Calculated properties

- titanium ruthenium phosphide (TiRuP) [P-62m, #189]: RPBE + Boltzmann transport (remark: the same calculation in r2SCAN missed its lab check; the phonons aren't converged; the lattice has imaginary phonons at 295 K in one or more functionals; the mean free path is too short for Boltzmann transport to be reliable) a-axis phonon-limited resistivity at 673 K 948 micro-ohm cm, ρc(673 K), phonon-limited 271 micro-ohm cm, phonon-limited electrical resistivity at 673 K, averaged over directions 517 micro-ohm cm